DFT results

[TPSS] ordered W0.5Mo0.5Pt2 (P4/mmm, tetragonal), +0.8% uniaxial strain along [001]: V/N = 15 Å³ per atom
[r2SCAN+rVV10] ZrIr2In (Fm-3m, cubic): V/N = 17 Å³ per atom
[LDA] Rb2HgGeSe4 (I-4, tetragonal): V/N = 30 Å³ per atom
[HISS+SOC] Ba6Sr2CaZn3 (Cmm2, orthorhombic): V/N = 47 Å³ per atom
[PBEsol+D3] CsLiPbF6 (P312): V/N = 19 Å³ per atom
[optB88-vdW] PtTe5 (Cmmm, orthorhombic): V/N = 31 Å³ per atom
[PBEsol] SrNi2Ge (P63/mmc): V/N = 19 Å³ per atom
[r2SCAN+D3(BJ)] LaIrH6 (R-3m, rhombohedral): V/N = 9 Å³ per atom
[HSE06] ordered MgS0.25Se0.75 (Cm, monoclinic): V/N = 25 Å³ per atom
[r2SCAN] CaAg3Ga2 (Cmmm, orthorhombic), -1% biaxial strain in the (001) plane: V/N = 19 Å³ per atom
[PET-OMat-S (machine-learned potential)] Mo2C (dimolybdenum carbide) (P-31m, trigonal): V/N = 13 Å³ per atom
[r2SCAN+SOC] Y3C (R-3c): V/N = 25 Å³ per atom